compound, space group, system, theory, remark, result
In1 Nb6 Ru1, "Pm-3, #200", "neutral niobium-on-ruthenium antisite (NbRu), 32-atom cell, from the pure elements", HSE06, doubtful: it includes the strain energy of another functional's geometry, energy of formation 0.87 eV
HfTaGaC, P-3m1, -, r2SCAN, -, length of lattice vector a 3.196 Å; c-axis length 13.68 Å
Se3 Te5 Zn8, "P3m1, #156", "antimony substituting for tellurium (SbTe) (site 5 of 5), 1 in 15", vdW-DF2, doubtful, total spin magnetic moment of the cell 0.367 Bohr magnetons; maximum site-projected spin moment 0.059 Bohr magnetons
O5 Sc2 Ti1, "Cmcm, #63", -, TM, doubtful: it includes the strain energy of another functional's geometry, ΔHf -3.43 eV atom⁻¹
As2 Ba3 Bi1 Na3, -, "slab cut parallel to the (10-10) plane, about 7 Å thick (on the ordered crystal's own axes), with Ca for the outermost Ba", PBEsol, -, average nearest-neighbor distance 2.987 Å; thickness between the outermost atoms 5.258 Å; separation between a replacement atom and the closest atom in the rest of the thin film 2.860 Å
S1 Se1 Si1, "C2/m, #12", "gallium substituting for silicon (GaSi), 1 in 12", rVV10, doubtful, total spin magnetic moment of the cell 0.203 Bohr magnetons; maximum site-projected spin moment 0.035 Bohr magnetons
Ca1 O3 V1, -, "slab cut parallel to the (100) plane, about 8 Å thick", HSE06, -, total magnetic moment per atom 0.20 μ_B/atom
In4 N5 Sc1, "Cm, #8", "(010) surface plane, 7.0 Å film", HISS, -, ionization potential 5.67 eV
Mo2 Nb1 S2 Se4, "Cm, #8", "2D sheet, 1 layer", rVV10, -, calculated band gap 0.00 eV
Ag1 I4 Li2 Na1, "Aem2, #39", -, r2SCAN, -, ΔHf -1.24 eV atom⁻¹
Ga2 La5 Sn1, "I4/mcm, #140", "neutral lanthanum-site vacancy (VLa) (14-fold site), 32-atom cell, from the pure elements", r2SCAN, -, energy of formation 1.57 eV
Ca1 La2 Pd2, "P4/mbm, #127", -, PBEsol, -, bulk modulus K 60 GPa
β′-TiNi2Al, -, "(110) surface plane, 8.2 Å film", r2SCAN, -, N(E) within ~0.2 eV of EF 0.655 states/eV per atom
Bi1 O4 Y1, "P2/c, #13", "(001) surface plane, 5.4 Å film", SevenNet-0+D3(BJ) (machine-learned potential), -, surface energy γ 1.14 J/m²
L12 MnNi3, -, "molybdenum substituting for nickel (MoNi), 1 in 24", r2SCAN, doubtful, ΔE_sub 1.09 eV
Ba1 Cu2 O2, "I41/amd, #141", -, rSCAN, -, calculated band gap 1.67 eV
Au1 Ca5 Si2, "Fmmm, #69", "hafnium substituting for calcium (HfCa) (site 2 of 3), 1 in 20", PBEsol, -, N(E) within ~0.4 eV of EF 0.584 states/eV per atom
O12 Sc6 Ta1, "R-3, #148", -, HSE06, doubtful: it includes the strain energy of another functional's geometry, ΔHf -3.42 eV atom⁻¹
C1 Nb4 O8 Sr2 Ta1, "C2, #5", far pair, HSE06, doubtful: it includes the strain energy of another functional's geometry, E(pair) − E(isolated defects) 0.416 eV
Cu1 Se4 Ta4 Te4, "I-4m2, #119", "niobium substituting for tantalum (NbTa), 1 in 8", optPBE-vdW, -, ΔE_sub -0.28 eV
Ge1 Se4 Sn2, "C2/m, #12", -, optPBE-vdW, -, cell volume per atom 27.2 A^3/atom
C1 Ru2 Y1 Zn2, "P4/mmm, #123", "indium substituting for zinc (InZn), 12.5% In", HSE12s, -, N(E) within ~0.4 eV of EF 0.317 states/eV per atom
La1 Mn1 O6 Sb1, "P312, #149", "(11-20) surface plane, 10.2 Å film", PBEsol+DMFT, -, calculated band gap 0.71 eV
cubic Laves phase lanthanum dialuminide, "Fd-3m, #227", "cadmium substituting for aluminum (CdAl), 1 in 32", HSE06, doubtful: it includes the strain energy of another functional's geometry, ΔE_sub 0.41 eV